crystal	system	theory	remark	result
reaction Ru(EtCp)2(g) → Ru(s) + 19/2 C(s) + 9/2 CH4(g)	-	optB88-vdW//rev-vdW-DF2	this method missed its lab check, putting depositions too far uphill	electronic energy of reaction -4.96 eV; reaction free energy at 200 °C with each gas at 1 bar -7.26 eV; reaction free energy at 300 °C with each gas at 1 bar -7.68 eV; reaction free energy at 400 °C with each gas at 1 bar -8.08 eV
the gas-phase dissociative electron attachment e⁻ + CuCl(SMe2) → CuCl⁻ + Me2S	-	CCSD(T)//ωB97X-D3(BJ)	not checked against measurements	thermochemical threshold at 0 K 0.60 eV
tetragonal P42/nmc HfO2 with Si substituting 6.25% of the cations	-3% biaxial strain relative to the polar phase's (111) plane, lowest-energy orientation for this phase, one Hf30Si2O64 SQS cell	DFT (PBEsol)	the same calculation in r2SCAN+rVV10 missed its lab check; the monoclinic phase is strongly distorted; the tetragonal cell is distorted, and is tetragonal only on average	energy with respect to the monoclinic-phase film -31.7 meV per formula unit
bare monoclinic-phase ZrO2 (-111) substrate	surface Zr atom (bonded to 6 O, and to F of the adsorbate; 0.9 Å below the adsorbate-free surface's top heavy atom; one of 3 alike) beside reacted WF6 (split into F5W (on O and Zr) and F (on Zr)), adsorption density 0.75 nm⁻²	PBEsol ΔSCF on r²SCAN+rVV10 geometries	its lab check passed, but had no case like this; other products may be lower; less sure for a transition metal in a compound	Zr 3d5/2 core-level shift with respect to the substrate line 0.25 eV